When a surface O atom (bonded to H and Si, and to Zr of the adsorbate; level with the adsorbate-free surface's top heavy atom) beside the adsorbed product of the step O-Zr(NEtMe)3* + H2O → O-Zr(NEtMe)2(OH)* + HNEtMe (earlier: Zr(NEtMe)4 binds at O-H and loses NEtMe as HNEtMe) on (101) surface of α-cristobalite SiO₂ with a single-silanol density of 4.9 nm⁻² (coverage 0.61 per nm²) is calculated with r2SCAN ΔSCF on r2SCAN+rVV10 geometries (remark: its lab check passed, but had no case like this; the product may have lower forms), the binding energy Eb of the oxygen 1s level with respect to the vacuum level of the surface without adsorbates (calibrated to one measured line) is 538.95 eV, the EB(O 1s) − EB(substrate O 1s) is 0.98 eV, the initial-state part of BE(O 1s) − BE(substrate O 1s) is 0.80 eV and the relaxation contribution to the O 1s chemical shift with respect to the substrate peak is 0.18 eV.